Calculated properties

V_O–S pair near the orthorhombic Hf0.5Zr0.5O2(100)/amorphous SiO2 heterointerface, 0.7 Å into the orthorhombic Hf0.5Zr0.5O2 from interface 1
functional: HSE
remark: one site in one model; this method missed its lab check
Et − EV (+2/0, o-Hf0.5Zr0.5O2): 2.54 eV